DFT results

A Ni substitutional on Si in wurtzstannite Cu₂ZnSiSe₄ (1 in 4) was studied in DFT-HSE06 (remark: doubtful: it includes the strain energy of another functional's geometry), where its ΔE_sub equals 1.79 eV.